| compound | system | theory | remark | Bader partial charge on the gallium atom [e] | Q_Bader(ligands, total) [e] | distance the Ga atom is displaced outwards [Å] | shortest Ga–surface bond length [Å] | Nb(Ga–surface), remaining |
|---|---|---|---|---|---|---|---|---|
| (0001) surface of GaN with an Cl : top-Ga ratio of 3 : 4 | top Ga atom (originally bonded to 3 N and 2 Cl) carrying 1 C2H5 (the surface has 1 Cl fewer), 1.05 nm² surface cell | r2SCAN+rVV10 | the polar slab has an unscreened field | 1.49 | -0.33 | 0.15 | 1.99 | 3 |
| GaF₃ in the amorphous phase | top Ga atom (originally bonded to 5 F) carrying 3 C2H5 (the surface has 3 F fewer), 1.39 nm² surface cell | r2SCAN+rVV10 | a state may be metastable; one site of one small amorphous model | 1.38 | -0.84 | 1.77 | 1.98 | 1 |